Computed values

compound  symmetry  case  method  result
CsRbH4As2  No. 6  -  r2SCAN meta-GGA  lowest zone-centre optic mode frequency (negative when imaginary) 14.53 1/cm; average high-frequency dielectric constant 3.081; directionally averaged long-wavelength refractive index 1.755
Al2S2BrI  No. 25  -  r²SCAN+D4  lowest zone-centre optic mode frequency (negative when imaginary) 67.22 1/cm; average high-frequency dielectric constant 4.641; directionally averaged long-wavelength refractive index 2.154
NiBi2  C2/m  at 1 GPa  PET-OMAD-S (machine-learned potential)  lowest zone-centre optic mode frequency (negative when imaginary) 55.53 1/cm
A15 W  -  +1.5% biaxial strain in the (001) plane  spline MEAM (force field)  lowest zone-centre optic mode frequency (negative when imaginary) 56.66 1/cm
Ga3BNSb3  No. 38  on the lattice of Ga3BNAs3  PET-OMAD-S (machine-learned potential)  lowest zone-centre optic mode frequency (negative when imaginary) 38.10 1/cm
Co4CuAgAl2  No. 65  +1.5% biaxial strain in the (001) plane  DFT (PBEsol)  lowest zone-centre optic mode frequency (negative when imaginary) -39.82 1/cm
ordered Sn0.125Ge0.75Si0.125  No. 82  +2% biaxial strain in the (001) plane  r2SCAN meta-GGA  lowest zone-centre optic mode frequency (negative when imaginary) 79.16 1/cm
InGa2AlAs4  No. 8  on the lattice of InGa2AlP4  DFT (PBEsol)  lowest zone-centre optic mode frequency (negative when imaginary) 30.45 1/cm
Zr2TiHfO8  No. 21  -  DFT (PBEsol)  lowest zone-centre optic mode frequency (negative when imaginary) 92.00 1/cm
InGa3AsBi3  Amm2  +1% biaxial strain in the (001) plane  r2SCAN meta-GGA  lowest zone-centre optic mode frequency (negative when imaginary) 31.23 1/cm
BiSbSe3  No. 160  at 3 GPa  r²SCAN+D3(BJ)  lowest zone-centre optic mode frequency (negative when imaginary) 50.94 1/cm
IrIn2  No. 140  -  r2SCAN meta-GGA  lowest zone-centre optic mode frequency (negative when imaginary) 67.68 1/cm
TiMo3N4  P-6m2  -  PET-OMAD-S (machine-learned potential)  lowest zone-centre optic mode frequency (negative when imaginary) 120.2 1/cm
WMoIrCo  Pmmm  on the lattice of WMoIrPt  r2SCAN meta-GGA  lowest zone-centre optic mode frequency (negative when imaginary) 91.33 1/cm
In2Ga2PSbAs2  No. 6  on the lattice of In2Al2PSbAs2  PET-OMat-S (machine-learned potential)  lowest zone-centre optic mode frequency (negative when imaginary) 49.75 1/cm
AlGa2NAs2  Imm2  +2.25% uniaxial strain along [100], other dimensions held  GAM  lowest zone-centre optic mode frequency (negative when imaginary) 73.41 1/cm
Cd2Hg3Zn3Se8  P3m1  -  DFT (PBEsol)  lowest zone-centre optic mode frequency (negative when imaginary) 15.91 1/cm; orientation-averaged phonon thermal conductivity at room temperature 1.086 W/(m K); in-plane (⊥ c) lattice thermal conductivity at room temperature 1.305 W/(m K); mean phonon thermal conductivity κ_ph at room temperature, excluding phonon-isotope scattering 1.100 W/(m K)
Ti2SnS3Se3  P3m1  -  rVV10  lowest zone-centre optic mode frequency (negative when imaginary) 23.16 1/cm
La2AuCu  No. 225  -  HSE06 hybrid DFT  lowest zone-centre optic mode frequency (negative when imaginary) 49.72 1/cm
BaSr2SnN  No. 123  -  HSE06 hybrid DFT  lowest zone-centre optic mode frequency (negative when imaginary) 62.47 1/cm
TaRh2Ga  No. 123  -  PET-MAD-S 1.6 (machine-learned potential)  lowest zone-centre optic mode frequency (negative when imaginary) 105.5 1/cm
Ru5Ga  No. 65  -  MACE-MPA-0 (machine-learned potential)  lowest zone-centre optic mode frequency (negative when imaginary) 66.54 1/cm
L12 MnNi3  Pm-3m  -2% uniaxial strain along [110]  HSE06 hybrid DFT  lowest zone-centre optic mode frequency (negative when imaginary) 204.9 1/cm
Na4CaSb2  No. 166  -  DFT (PBEsol)  lowest zone-centre optic mode frequency (negative when imaginary) 61.54 1/cm
ordered In0.6Ga0.4Sb  No. 160  -  r2SCAN meta-GGA  lowest zone-centre optic mode frequency (negative when imaginary) 27.64 1/cm
YRhAgZn  No. 216  -  DFT (PBEsol)  lowest zone-centre optic mode frequency (negative when imaginary) 87.75 1/cm
SnI2  No. 12  -  r²SCAN+rVV10  lowest zone-centre optic mode frequency (negative when imaginary) 17.91 1/cm
3R-MoSSe  -  -  PET-OMat-S+D3(BJ) (machine-learned potential)  lowest zone-centre optic mode frequency (negative when imaginary) 205.7 1/cm
CsRb2TaPo4  No. 121  -  DFT (PBEsol)  lowest zone-centre optic mode frequency (negative when imaginary) 26.42 1/cm
Mo2InSn3  No. 42  -  r2SCAN meta-GGA  lowest zone-centre optic mode frequency (negative when imaginary) 96.79 1/cm
Cs3Cl2Br  No. 164  -  DFT (PBEsol)  lowest zone-centre optic mode frequency (negative when imaginary) 39.93 1/cm
In3NAs2  No. 156  +2% biaxial strain in the (10-10) plane  DFT (PBEsol)  lowest zone-centre optic mode frequency (negative when imaginary) 36.51 1/cm